Simulation summary

Calculations on tetragonal CuLaLu<sub>2</sub> (P4mm, tetragonal) with AM05 yield a density of states within about 0.4 eV of the Fermi level of 1.304 states/eV per atom.

With DFT-HSE06, we obtain for Au7Sn (Fm-3m) a density of states within about 0.2 eV of the Fermi level of 0.269 states/eV per atom.